First-principles data

* PPt₂Te₂ (space group P6₃/mmc, #194): r2SCAN+rVV10 bare plasma frequency ω_pl 4.22 eV, RMS Fermi velocity 5.43 ×10⁵ m/s, resistivity–mean free path product (ρλ) 15.8 ×10⁻¹⁶ Ω m², minimum plasma energy ħω_p 4.12 eV, largest principal plasma frequency 4.40 eV, ρλ product along the best axis 15.2 ×10⁻¹⁶ Ω m²
* RhSe (space group Cmcm, #63): r2SCAN+rVV10 bare plasma frequency ω_pl 3.92 eV, RMS Fermi velocity 3.68 ×10⁵ m/s, resistivity–mean free path product (ρλ) 13.2 ×10⁻¹⁶ Ω m², minimum plasma energy ħω_p 3.33 eV, largest principal plasma frequency 4.32 eV, ρλ product along the best axis 11.1 ×10⁻¹⁶ Ω m²
* AgAl₂Zn (space group R3̄m, #166): r2SCAN bare plasma frequency ω_pl 7.48 eV, RMS Fermi velocity 11.3 ×10⁵ m/s, resistivity–mean free path product (ρλ) 10.7 ×10⁻¹⁶ Ω m², minimum plasma energy ħω_p 5.46 eV, largest principal plasma frequency 8.31 eV, ρλ product along the best axis 9.01 ×10⁻¹⁶ Ω m²
* Ni₈PdS₈ (space group Fm3̄m, #225): r2SCAN bare plasma frequency ω_pl 3.41 eV, RMS Fermi velocity 2.81 ×10⁵ m/s, resistivity–mean free path product (ρλ) 12.7 ×10⁻¹⁶ Ω m²
* Bi₄Ca₃Sn (space group Pmn2₁, #31): r2SCAN+rVV10 bare plasma frequency ω_pl 2.22 eV, RMS Fermi velocity 4.08 ×10⁵ m/s, resistivity–mean free path product (ρλ) 46.7 ×10⁻¹⁶ Ω m², minimum plasma energy ħω_p 1.62 eV, largest principal plasma frequency 3.04 eV, ρλ product along the best axis 28.9 ×10⁻¹⁶ Ω m²
* Ge₃La₃Pt₂ (space group Cmcm, #63): r2SCAN bare plasma frequency ω_pl 2.17 eV, RMS Fermi velocity 3.97 ×10⁵ m/s, resistivity–mean free path product (ρλ) 43.0 ×10⁻¹⁶ Ω m², minimum plasma energy ħω_p 1.02 eV, largest principal plasma frequency 2.88 eV, ρλ product along the best axis 26.0 ×10⁻¹⁶ Ω m²
* CuNi₃Si₆ (space group R3̄m, #166): r2SCAN bare plasma frequency ω_pl 5.62 eV, RMS Fermi velocity 9.95 ×10⁵ m/s, resistivity–mean free path product (ρλ) 15.7 ×10⁻¹⁶ Ω m², minimum plasma energy ħω_p 3.12 eV, largest principal plasma frequency 6.52 eV, ρλ product along the best axis 11.7 ×10⁻¹⁶ Ω m²
* Ir₅Nb₄Ru₄ (space group I4/m, #87): r2SCAN bare plasma frequency ω_pl 3.39 eV, RMS Fermi velocity 3.49 ×10⁵ m/s, resistivity–mean free path product (ρλ) 16.3 ×10⁻¹⁶ Ω m², minimum plasma energy ħω_p 2.91 eV, largest principal plasma frequency 4.19 eV, ρλ product along the best axis 10.7 ×10⁻¹⁶ Ω m²
* BaCuIrZn (space group R3m, #160): r2SCAN bare plasma frequency ω_pl 4.17 eV, RMS Fermi velocity 5.46 ×10⁵ m/s, resistivity–mean free path product (ρλ) 16.3 ×10⁻¹⁶ Ω m², minimum plasma energy ħω_p 2.40 eV, largest principal plasma frequency 4.82 eV, ρλ product along the best axis 12.4 ×10⁻¹⁶ Ω m²
* GaNiPt (space group P6₃/mmc, #194): r2SCAN bare plasma frequency ω_pl 4.84 eV, RMS Fermi velocity 6.42 ×10⁵ m/s, resistivity–mean free path product (ρλ) 13.8 ×10⁻¹⁶ Ω m², minimum plasma energy ħω_p 3.14 eV, largest principal plasma frequency 5.50 eV, ρλ product along the best axis 10.8 ×10⁻¹⁶ Ω m²
* Hf₂PdZr (space group P4/mmm, #123): r2SCAN bare plasma frequency ω_pl 3.97 eV, RMS Fermi velocity 3.99 ×10⁵ m/s, resistivity–mean free path product (ρλ) 13.2 ×10⁻¹⁶ Ω m², minimum plasma energy ħω_p 3.83 eV, largest principal plasma frequency 4.04 eV, ρλ product along the best axis 13.1 ×10⁻¹⁶ Ω m²
* ordered MgIn₀.₂₅Ga₀.₇₅ (space group P4/mmm, #123): r2SCAN bare plasma frequency ω_pl 8.61 eV, RMS Fermi velocity 12.9 ×10⁵ m/s, resistivity–mean free path product (ρλ) 9.19 ×10⁻¹⁶ Ω m², minimum plasma energy ħω_p 8.40 eV, largest principal plasma frequency 8.71 eV, ρλ product along the best axis 9.04 ×10⁻¹⁶ Ω m²
* Ag₅Al (space group Pmmn, #59): r2SCAN bare plasma frequency ω_pl 7.55 eV, RMS Fermi velocity 11.6 ×10⁵ m/s, resistivity–mean free path product (ρλ) 10.5 ×10⁻¹⁶ Ω m², minimum plasma energy ħω_p 7.23 eV, largest principal plasma frequency 8.09 eV, ρλ product along the best axis 9.17 ×10⁻¹⁶ Ω m²
* B₄CaNi₄ (space group P4₂/n, #86): r2SCAN bare plasma frequency ω_pl 3.80 eV, RMS Fermi velocity 3.66 ×10⁵ m/s, resistivity–mean free path product (ρλ) 13.0 ×10⁻¹⁶ Ω m², minimum plasma energy ħω_p 3.54 eV, largest principal plasma frequency 4.29 eV, ρλ product along the best axis 11.5 ×10⁻¹⁶ Ω m²
* NbNi₅Zn₂ (space group I4/mmm, #139): r2SCAN bare plasma frequency ω_pl 3.01 eV, RMS Fermi velocity 3.50 ×10⁵ m/s, resistivity–mean free path product (ρλ) 20.2 ×10⁻¹⁶ Ω m², minimum plasma energy ħω_p 2.52 eV, largest principal plasma frequency 3.22 eV, ρλ product along the best axis 17.2 ×10⁻¹⁶ Ω m²
* Bi₆Ca₂Sn (space group C2/m, #12): r2SCAN+rVV10 bare plasma frequency ω_pl 3.86 eV, RMS Fermi velocity 6.75 ×10⁵ m/s, resistivity–mean free path product (ρλ) 23.6 ×10⁻¹⁶ Ω m², minimum plasma energy ħω_p 3.09 eV, largest principal plasma frequency 4.27 eV, ρλ product along the best axis 19.3 ×10⁻¹⁶ Ω m²